Simulation summary

SnBiSbTe4 (I-4m2, no. 119) by PBE => a-axis lattice constant 6.274 angstrom, unit-cell edge length c 12.42 angstrom, crystallographic density Dx 6.521 g/cc, mean NN distance 3.100 angstrom
HfTaSe2Te2, 2D slab, +4% uniaxial strain along the shortest lattice vector by PBEsol => D(E) averaged from about 0.2 eV below to about 0.2 eV above EF 0.474 states/eV per atom, E_strained − E_unstrained 12.00 meV/atom, 2D uniaxial stress σ (positive in tension) 2.387 N/m